DFT results

The (110) face of Al₃Ni₃Co (Imm2) (10.5 Å film) was studied in GGA-PBEsol, where its magnetic moment per atom equals 0.16 Bohr magnetons per atom.
Within HSE06, the (110) face of GaIrFeHf (F4̄3m) (8.7 Å film) is found to have a magnetic moment per atom of 0.60 Bohr magnetons per atom.